DFT results

[B2GP-PLYP-D3(BJ)//ωB97X-D3(BJ)] gas-phase dissociation AlH(OSiMe3) → Al(OSiMe3) + H (remark: not checked against measurements): energy required to break the bond at T = 0 K = 1.41 eV
[r2SCAN-D4//ωB97X-D3(BJ)] gas-phase dissociation EtCOOH → CH2C(O)OH + CH3, parent molecule: propionic acid (remark: not checked against measurements): energy required to break the bond at T = 0 K = 3.30 eV
[ωB97M-V//ωB97X-D3(BJ)] the gas-phase dissociation BCl3(NHMe2) → BCl3 + HNMe2 (remark: not checked against measurements): energy required to break the bond at T = 0 K = 1.36 eV
[r2SCAN-D4//ωB97X-D3(BJ)] gas-phase dissociation W(O)Me2 → WMe2 + O (remark: not checked against measurements; a ground state's spin is unsure): energy required to break the bond at T = 0 K = 7.73 eV
[ωB97M-V//ωB97X-D3(BJ)] the gas-phase dissociation Ru(allyl)Cl(CO)2 → Ru(allyl)Cl(CO) + CO (remark: not checked against measurements): energy required to break the bond at T = 0 K = 1.09 eV
[ωB97M-V//ωB97X-D3(BJ)] reaction Pt(O2CH)2(g) → Pt(O2CH)(g) + O2CH(g) (remark: not checked against measurements): energy required to break the bond at T = 0 K = 4.64 eV
[r2SCAN-D4//ωB97X-D3(BJ)] gas-phase dissociation SnH3(SMe) → SnH2(SMe) + H (remark: not checked against measurements): energy required to break the bond at T = 0 K = 2.93 eV
[CCSD(T)//ωB97X-D3(BJ)] reaction ZrF2Cl(g) → ZrF2(g) + Cl(g) (remark: not checked against measurements; a ground state's spin is unsure): energy required to break the bond at T = 0 K = 5.39 eV
[PBE0-D3(BJ)//ωB97X-D3(BJ)] gas-phase dissociation AlCl3(NCMe) → AlCl2(NCMe) + Cl, NCMe: acetonitrile (remark: not checked against measurements): energy required to break the bond at T = 0 K = 5.17 eV
[r2SCAN-D4//ωB97X-D3(BJ)] the gas-phase dissociation Ta(iPr)Cl4 → TaCl4 + iPr (remark: not checked against measurements): energy required to break the bond at T = 0 K = 1.96 eV
[PBE0-D3(BJ)//ωB97X-D3(BJ)] the gas-phase dissociation SiH3(iBu) → SiH3 + iBu (remark: not checked against measurements): energy required to break the bond at T = 0 K = 3.46 eV
[ωB97M-V//ωB97X-D3(BJ)] gas-phase dissociation Sb2 → Sb + Sb, parent molecule: diantimony (remark: not checked against measurements): energy required to break the bond at T = 0 K = 2.52 eV
[r2SCAN-D4//ωB97X-D3(BJ)] reaction RhCl(CO)2(g) → RhCl(CO)(g) + CO(g) (remark: not checked against measurements; a ground state's spin is unsure): energy required to break the bond at T = 0 K = 2.21 eV
[ωB97M-V//ωB97X-D3(BJ)] bond breaking in a free ReF molecule to give neutral Re and F atoms (remark: not checked against measurements; includes a large, rough spin-orbit shift; a ground state's spin is unsure): energy required to break the bond at T = 0 K = 4.48 eV
[r2SCAN-D4//ωB97X-D3(BJ)] gas-phase dissociation SeH(NHMe) → Se(NHMe) + H (remark: not checked against measurements): energy required to break the bond at T = 0 K = 2.66 eV
[r2SCAN-D4//ωB97X-D3(BJ)] the gas-phase dissociation SeCl4 → SeCl3 + Cl (remark: not checked against measurements): energy required to break the bond at T = 0 K = 1.88 eV